Computed values

1. α-Ta2C, Ge atom occupying a Ta lattice site, 1 out of 18: AM05 average DOS within approximately ±0.4 eV of the Fermi level 0.274 states/eV per atom
2. perovskite YbCrO3, neutral O interstitial, simulation box of 40 atoms: DFT (PBEsol) (remark: 4f levels left out; 4f moments left out) total magnetization of the cell 24 Bohr magnetons, highest spin moment of any atom 2.745 Bohr magnetons
3. Co4Ga3Ge (space group P4/mmm), (110) surface, 10.0 Å film: HSE12 average DOS within approximately ±0.2 eV of the Fermi level 0.163 states/eV per atom, near-E_F spin polarization 34.38 %, highest spin moment of any atom 1.863 Bohr magnetons
4. Hf2Zr2Co2In5 (space group #10), neutral Zr on the Co site, simulation box of 33 atoms: DFT (PBEsol) average DOS within approximately ±0.4 eV of the Fermi level 0.621 states/eV per atom
5. FeB2O4 (space group #15), Cu atom occupying a Fe lattice site, 1 out of 4: r2SCAN0 (remark: not the ground state) calculated energy gap between occupied and unoccupied states 1.748 eV, total magnetization of the cell 13 Bohr magnetons, highest spin moment of any atom 3.653 Bohr magnetons
6. Cr2Co5Ir (space group #139): DFT (r2SCAN) (remark: doubtful: the cells may be in different spin or electronic states, so their differences needn't come from the stated change) formation energy per atom 0.18 eV per atom
7. Ti3Ni5 (110) (space group #123), t_film = 6.5 Å: WC average DOS within approximately ±0.2 eV of the Fermi level 0.793 states/eV per atom
8. Co8N (space group Fm-3m), O substituting for N, 1 in 4: DFT (PBEsol) substitution energy E_sub -0.18 eV
9. TaSnS4 (space group #11), 2D form, layer number N = 1: rev-vdW-DF2 work function 5.81 eV
10. Mo8Rh4Al3Ni (space group #139): DFT (PBEsol) average DOS within approximately ±0.4 eV of the Fermi level 0.696 states/eV per atom, Voigt–Reuss–Hill shear modulus 107.1 GPa, E_Hill 279.6 GPa, Γ-point frequency of the computational cell's topmost phonon branch 383.0 cm-1, E_mix (ref. Mo2RhAl and Mo2RhNi, both P4/mmm) -2.898 meV/atom, Hill-averaged Poisson ratio 0.305
11. ScSbSe3 (space group #11), 2D form, layer number N = 1: r2SCAN+D3(BJ) energy of cleavage 0.30 J m⁻²
12. Ca2ZnSn (space group #123): HSE12s average DOS within approximately ±0.4 eV of the Fermi level 0.339 states/eV per atom